DFT results

CoNi4Pd(11-20) surface (P3m1, #156), 3.8 Å film by DFT-HSE06 (remark: doubtful: it includes the strain energy of another functional's geometry) → surface energy 1.48 J/m2
N3RhSr3(0001) surface (P63/m, #176), 10.5 Å film by DFT-PBEsol → surface energy 0.71 J/m2